Compound	Symmetry	System	Functional	Remark	Log10 of the solubility in Cl atoms per host atom (100 °C)	Log10 of the solubility in Cl atoms per host atom (400 °C)	Log10 of the solubility in Cl atoms per host atom (800 °C)
elemental tantalum	#229	one chlorine atom captured by a single vacancy, vacancies in equilibrium, under 1 bar of Cl2, if no compound forms	DFT (r2SCAN)	not checked against measurements	-24.0	-14.9	-10.7